{"compound": "Si-Ge bond oxidation by H2O2 + NH3 in water (SiGe, cluster model Si(GeH3)2(OH)-GeH3)", "system": "3 further explicit waters, etchant at 1 mol/L, its parts already together, multistep oxidation", "method": "PBE0-D3(BJ)/SMD//B3LYP-D4", "remark": "this method missed its lab check; the change with temperature is unreliable; ωB97M-V's barriers for Ge and SiGe are far above those from measured etch rates", "base-10 logarithm of the per-bond Eyring rate in s⁻¹ at 80 °C and a pre-associated etchant concentration of 1 mol L⁻¹": 0.5}
{"compound": "the aqueous oxidation of the Si-H bond of Si(SiH3)3-H (a cluster model of silicon) by H2O2", "system": "3 further explicit waters, etchant at 1 mol/L, one-step oxidation", "method": "DLPNO-CCSD(T)/CBS//B3LYP-D4 plus ωB97M-V/SMD solvation", "remark": "this method missed its lab check; the change with temperature is unreliable", "log10(k_Eyring/s⁻¹) per bond at 80 °C with 1 mol/L etchant": -11.0}
{"compound": "OH⁻-mediated In–N bond scission in the InN model cluster In(OH)2(H2O)-NHIn(OH)2(H2O) in water", "system": "3 further explicit waters, etchant at 1 mol/L, hydrolysis", "method": "ωB97M-V/SMD//B3LYP-D4", "remark": "this method missed its lab check; the change with temperature is unreliable; the metal has fewer neighbors than in many solids, so may react far more easily than its film; the metal may hold too few waters; ωB97M-V's barriers on metals are below measured ones; forms with a further bridge, which can be much lower, were left out", "log10(k_Eyring/s⁻¹) per bond at 80 °C with 1 mol/L etchant": 3.9}
{"compound": "the aqueous cleavage of the W-O bond of WO2(OH)-OWO2OH (a cluster model of WO3) by water (helped by NH3)", "system": "3 further explicit waters, etchant at 1 mol/L, hydrolysis", "method": "LC-ωPBE-D3(BJ)/SMD//B3LYP-D4", "remark": "this method missed its lab check; the change with temperature is unreliable; the vibrations don't confirm a saddle; the metal has fewer neighbors than in many solids, so may react far more easily than its film; the metal may hold too few waters; ωB97M-V's barriers on metals are below measured ones; forms with a further bridge, which can be much lower, were left out", "log10(k_Eyring/s⁻¹) per bond at 80 °C with 1 mol/L etchant": 6.2}
{"compound": "Si-O bond cleavage of the Si(CH2CH2CF3)(CH3)2-OSiH3 cluster for a silylated oxide or low-k film, via acid hydrolysis by H3O⁺ in water", "system": "3 further explicit waters, etchant at 1 mol/L, associative path", "method": "PBE0-D3(BJ)/SMD//B3LYP-D4", "remark": "this method missed its lab check; the change with temperature is unreliable; probably too high, as the hydronium must stay beside the bond", "log10(k_Eyring/s⁻¹) per bond at 80 °C with 1 mol/L etchant": -3.8, "log10(k_Eyring/s⁻¹) per bond at 160 °C with 1 mol/L etchant": -2.5}
{"compound": "Si-O bond breaking in Si(OH)3-OSi(CH3)3 by water attack in aqueous solution, as a cluster model of a silylated oxide or low-k film", "system": "3 further explicit waters, in pure water, associative path", "method": "r²SCAN-D4/SMD//B3LYP-D4", "remark": "this method missed its lab check; the change with temperature is unreliable", "log10 of the pseudo-first-order Eyring rate constant per bond in s⁻¹ at 80 °C in pure water": -1.4, "log10 of the pseudo-first-order Eyring rate constant per bond in s⁻¹ at 160 °C in pure water": -0.7}
{"compound": "HCl-assisted H2O2 oxidation of the Si-Si bond of the Si model cluster SiH(SiH3)2-SiH3 in aqueous solution", "system": "3 further explicit waters, etchant at 1 mol/L, its parts already together, one-step oxidation", "method": "ωB97M-V/C-PCM//B3LYP-D4", "remark": "this method missed its lab check; the change with temperature is unreliable; another saddle is lower in this method", "base-10 logarithm of the per-bond Eyring rate in s⁻¹ at 80 °C and a pre-associated etchant concentration of 1 mol L⁻¹": -11.5}
{"compound": "aqueous-phase OH⁻ attack cleaving the Hf–N linkage of the HfF3-NH2 cluster representing an oxidized hafnium nitride surface", "system": "3 further explicit waters, etchant at 1 mol/L, hydrolysis", "method": "PBE0-D3(BJ)/SMD//B3LYP-D4", "remark": "this method missed its lab check; the change with temperature is unreliable; the metal has fewer neighbors than in many solids, so may react far more easily than its film; the metal may hold too few waters; ωB97M-V's barriers on metals are below measured ones", "log10(k_Eyring/s⁻¹) per bond at 80 °C with 1 mol/L etchant": 4.5}
{"compound": "OH⁻ attack on the Si-Si bond of SiF3-SiH2BH3⁻ in water (cluster model of B-doped silicon)", "system": "3 further explicit waters, etchant at 1 mol/L, associative path", "method": "r²SCAN-D4/SMD//B3LYP-D4", "remark": "this method missed its lab check; the change with temperature is unreliable; continuum solvation is poor at so high a charge", "log10(k_Eyring/s⁻¹) per bond at 80 °C with 1 mol/L etchant": -4.2}
{"compound": "aqueous cleavage of the Si-O bond of Si(OH)-O at a bridgehead of the cage Si(OSiH2O)3SiH (a cluster model of SiO2) by water (helped by H3PO4)", "system": "3 further explicit waters, etchant at 1 mol/L, associative path", "method": "PBE0-D3(BJ)/SMD//B3LYP-D4", "remark": "this method missed its lab check; the change with temperature is unreliable", "log10(k_Eyring/s⁻¹) per bond at 80 °C with 1 mol/L etchant": -1.5, "log10(k_Eyring/s⁻¹) per bond at 160 °C with 1 mol/L etchant": -1.2}
{"compound": "HF/H3O⁺-mediated cleavage of the Ge–N bond in aqueous solution (oxidised germanium nitride surface modelled as a GeF3-NHGe(OH)3 cluster)", "system": "3 further explicit waters, etchant at 1 mol/L, its parts already together, associative path", "method": "r²SCAN-D4/SMD//B3LYP-D4", "remark": "this method missed its lab check; the change with temperature is unreliable; rough, as its top isn't a saddle", "base-10 logarithm of the per-bond Eyring rate in s⁻¹ at 80 °C and a pre-associated etchant concentration of 1 mol L⁻¹": 5.9}
{"compound": "OH⁻-mediated Si–Ge bond scission in the SiGe model cluster SiH2(GeH3)-GeH3 in water", "system": "2 further explicit waters, etchant at 1 mol/L, associative path", "method": "r²SCAN-D4/SMD//B3LYP-D4", "remark": "this method missed its lab check; the change with temperature is unreliable; ωB97M-V's barriers for Ge and SiGe are far above those from measured etch rates", "log10(k_Eyring/s⁻¹) per bond at 80 °C with 1 mol/L etchant": 5.3}
{"compound": "the aqueous cleavage of the Si-O bond of SiF3-OSiH3 (a cluster model of SiO2) by HF", "system": "6 further explicit waters, etchant at 1 mol/L, associative path", "method": "r²SCAN-D4/SMD//B3LYP-D4", "remark": "this method missed its lab check; the change with temperature is unreliable; rough, as its top isn't a saddle", "log10(k_Eyring/s⁻¹) per bond at 80 °C with 1 mol/L etchant": 7.6}
{"compound": "Si-H bond oxidation by aqueous ClO⁻ (SiGe cluster model SiH(GeH3)2-H)", "system": "3 further explicit waters, etchant at 1 mol/L, multistep oxidation", "method": "PBE0-D3(BJ)/SMD//B3LYP-D4", "remark": "this method missed its lab check; the change with temperature is unreliable; only the oxidant's O transfer was searched, and its Cl transfer may be much faster", "log10(k_Eyring/s⁻¹) per bond at 80 °C with 1 mol/L etchant": -0.2}
{"compound": "wet-chemical oxidation of the Ge–Ge bond in the germanium model GeH(GeH3)2-GeH3 with aqueous H2O2 as the oxidant", "system": "3 further explicit waters, etchant at 1 mol/L, one-step oxidation", "method": "ωB97M-V/C-PCM//B3LYP-D4", "remark": "this method missed its lab check; ωB97M-V's barriers for Ge and SiGe are far above those from measured etch rates", "log10(k_Eyring/s⁻¹) per bond at 25 °C with 1 mol/L etchant": -18.3}
{"compound": "aqueous wet-etch step in which two HF together break the Si-N bond of the SiCN model Si(CH3)(NH2)2-NHSiH3", "system": "3 further explicit waters, etchant at 1 mol/L, its parts already together, associative path", "method": "ωB97M-V/C-PCM//B3LYP-D4", "remark": "this method missed its lab check; the change with temperature is unreliable; probably overstates the barrier, as another protonated group would leave first; ωB97M-V's Si-N barriers are far below those from measured etch rates", "base-10 logarithm of the per-bond Eyring rate in s⁻¹ at 80 °C and a pre-associated etchant concentration of 1 mol L⁻¹": 6.8}
{"compound": "H3PO4-assisted aqueous hydrolysis of the B-N bond in the boron nitride cluster model B(NH2)(OH)-NHB(NH2)2", "system": "3 further explicit waters, etchant at 1 mol/L, associative path", "method": "PBE0-D3(BJ)/SMD//B3LYP-D4", "remark": "this method missed its lab check; the change with temperature is unreliable; probably overstates the barrier, as another protonated group would leave first", "log10(k_Eyring/s⁻¹) per bond at 80 °C with 1 mol/L etchant": 7.0, "log10(k_Eyring/s⁻¹) per bond at 160 °C with 1 mol/L etchant": 5.9}
{"compound": "cleavage of the silicon–chlorine bond by aqueous F⁻ on a halogen-etched silicon surface modeled as a Si(SiH3)3–Cl cluster", "system": "3 further explicit waters, etchant at 1 mol/L, associative path", "method": "r²SCAN-D4/SMD//B3LYP-D4", "remark": "this method missed its lab check; the change with temperature is unreliable; rough, as its top isn't a saddle", "log10(k_Eyring/s⁻¹) per bond at 80 °C with 1 mol/L etchant": 6.6}
{"compound": "In–As bond cleavage in In(OH)2(H2O)-AsH2 (a cluster model of InAs) by HF in aqueous solution", "system": "6 further explicit waters, etchant at 1 mol/L, a path on which the metal first binds the new group", "method": "LC-ωPBE-D3(BJ)/SMD//B3LYP-D4", "remark": "this method missed its lab check; the change with temperature is unreliable; the metal has fewer neighbors than in many solids, so may react far more easily than its film; the metal may hold too few waters; ωB97M-V's barriers on metals are below measured ones", "log10(k_Eyring/s⁻¹) per bond at 80 °C with 1 mol/L etchant": 2.0}
{"compound": "aqueous-phase Si–H hydrolysis of SiH2(OH)-H by H2O", "system": "3 further explicit waters, in pure water, associative path", "method": "r²SCAN-D4/SMD//B3LYP-D4", "remark": "this method missed its lab check; the change with temperature is unreliable", "log10 of the pseudo-first-order Eyring rate constant per bond in s⁻¹ at 80 °C in pure water": -0.5, "log10 of the pseudo-first-order Eyring rate constant per bond in s⁻¹ at 160 °C in pure water": 0.5}
{"compound": "Zn–O bond scission in Zn(OH)(H2O)2–OZn(OH)(H2O)2 by the H2PO4⁻ ion in water (cluster model of In-, Ga-, Zn- or Sn-based oxides like IGZO or ITO)", "system": "3 further explicit waters, etchant at 1 mol/L, a path on which the metal first binds the new group", "method": "ωB97M-V/C-PCM//B3LYP-D4", "remark": "this method missed its lab check; the change with temperature is unreliable; the metal has fewer neighbors than in many solids, so may react far more easily than its film; the metal may hold too few waters; ωB97M-V's barriers on metals are below measured ones; forms with a further bridge, which can be much lower, were left out", "log10(k_Eyring/s⁻¹) per bond at 80 °C with 1 mol/L etchant": 7.8}
{"compound": "the aqueous cleavage of the Si-O bond of Si(OH)2F-OSi(OH)3 (a cluster model of SiO2) by HF", "system": "2 further explicit waters, etchant at 1 mol/L, associative path", "method": "ωB97M-V/C-PCM//B3LYP-D4", "remark": "this method missed its lab check; the change with temperature is unreliable", "log10(k_Eyring/s⁻¹) per bond at 80 °C with 1 mol/L etchant": 3.9}
{"compound": "aqueous H2O2 oxidation of the Si–H bond in the SiGe model cluster Si(GeH3)(SiH3)2–H", "system": "3 further explicit waters, etchant at 1 mol/L, multistep oxidation", "method": "ωB97M-V/C-PCM//B3LYP-D4", "remark": "this method missed its lab check; the change with temperature is unreliable", "log10(k_Eyring/s⁻¹) per bond at 80 °C with 1 mol/L etchant": -10.0}
{"compound": "aqueous oxidation of the Si-Si bond of Si(OH)3-SiH2PH2 (a cluster model of phosphorus-doped silicon) by peracetic acid", "system": "3 further explicit waters, etchant at 1 mol/L, multistep oxidation", "method": "LC-ωPBE-D3(BJ)/SMD//B3LYP-D4", "remark": "this method missed its lab check; the change with temperature is unreliable", "log10(k_Eyring/s⁻¹) per bond at 80 °C with 1 mol/L etchant": -2.0}
{"compound": "the aqueous cleavage of the Si-O bond of SiF3-OSi(OH)3 (a cluster model of SiO2) by water", "system": "no further explicit waters, etchant at 1 mol/L, associative path", "method": "LC-ωPBE-D3(BJ)/SMD//B3LYP-D4", "remark": "this method missed its lab check; the change with temperature is unreliable", "log10 of the pseudo-first-order Eyring rate constant per bond in s⁻¹ at 80 °C in pure water": -4.7, "log10 of the pseudo-first-order Eyring rate constant per bond in s⁻¹ at 160 °C in pure water": -2.3}
{"compound": "aqueous-phase Hf–O bond scission in the cluster model Hf(OH)3–OAl(OH)2(H2O) of doped or mixed HfO2 by a HF + H3O⁺ etchant", "system": "3 further explicit waters, etchant at 1 mol/L, its parts already together, a path on which the metal first binds the new group", "method": "PBE0-D3(BJ)/SMD//B3LYP-D4", "remark": "this method missed its lab check; the change with temperature is unreliable; the metal has fewer neighbors than in many solids, so may react far more easily than its film; the metal may hold too few waters; ωB97M-V's barriers on metals are below measured ones; forms with a further bridge, which can be much lower, were left out", "base-10 logarithm of the per-bond Eyring rate in s⁻¹ at 80 °C and a pre-associated etchant concentration of 1 mol L⁻¹": 5.6}
{"compound": "the aqueous cleavage of the Si-N bond of SiF3-N(SiH3)2 (a cluster model of silicon nitride) by water", "system": "6 further explicit waters, in pure water, associative path", "method": "PBE0-D3(BJ)/SMD//B3LYP-D4", "remark": "this method missed its lab check; the change with temperature is unreliable; the vibrations don't confirm a saddle; ωB97M-V's Si-N barriers are far below those from measured etch rates", "log10 of the pseudo-first-order Eyring rate constant per bond in s⁻¹ at 80 °C in pure water": 5.7, "log10 of the pseudo-first-order Eyring rate constant per bond in s⁻¹ at 160 °C in pure water": 5.5}
{"compound": "Ge(OH)F2-GeH3 + HF reaction in water (Ge-Ge cleavage, Ge cluster model)", "system": "3 further explicit waters, etchant at 1 mol/L, associative path", "method": "ωB97M-V/C-PCM//B3LYP-D4", "remark": "this method missed its lab check; the change with temperature is unreliable; ωB97M-V's barriers for Ge and SiGe are far above those from measured etch rates", "log10(k_Eyring/s⁻¹) per bond at 80 °C with 1 mol/L etchant": -18.4}
{"compound": "aqueous wet-etch step in which HF breaks the Si-Cl bond of Si(SiH3)3-Cl (a cluster model for silicon previously etched with a halogen)", "system": "4 further explicit waters, etchant at 1 mol/L, associative path", "method": "PBE0-D3(BJ)/SMD//B3LYP-D4", "remark": "this method missed its lab check; the change with temperature is unreliable", "log10(k_Eyring/s⁻¹) per bond at 80 °C with 1 mol/L etchant": 4.2}
{"compound": "aqueous cleavage of the Ga-O bond of Ga(OH)2(H2O)-OIn(OH)2(H2O) (a cluster model of an oxide of In, Ga, Zn or Sn, such as IGZO or ITO) by H2O2 (keeping its O-O bond)", "system": "3 further explicit waters, etchant at 1 mol/L, a path on which the metal first binds the new group", "method": "LC-ωPBE-D3(BJ)/SMD//B3LYP-D4", "remark": "this method missed its lab check; the change with temperature is unreliable; the metal has fewer neighbors than in many solids, so may react far more easily than its film; the metal may hold too few waters; ωB97M-V's barriers on metals are below measured ones; forms with a further bridge, which can be much lower, were left out", "log10(k_Eyring/s⁻¹) per bond at 80 °C with 1 mol/L etchant": 6.6}
{"compound": "aqueous cleavage of the Si-O bond of Si(OH)3-OC(O)CH3 (a cluster model of deposited SiO2) by HF with H3O⁺", "system": "3 further explicit waters, etchant at 1 mol/L, its parts already together, associative path", "method": "r²SCAN-D4/SMD//B3LYP-D4", "remark": "this method missed its lab check; the change with temperature is unreliable", "base-10 logarithm of the per-bond Eyring rate in s⁻¹ at 80 °C and a pre-associated etchant concentration of 1 mol L⁻¹": 4.7}
{"compound": "breaking of the Si–P bond of cluster SiF3–PH2 (model of phosphorus-doped Si) by HF2⁻ ions in water", "system": "3 further explicit waters, etchant at 1 mol/L, associative path", "method": "PBE0-D3(BJ)/SMD//B3LYP-D4", "remark": "this method missed its lab check; the change with temperature is unreliable; rough, as its top isn't a saddle", "log10(k_Eyring/s⁻¹) per bond at 80 °C with 1 mol/L etchant": 6.5}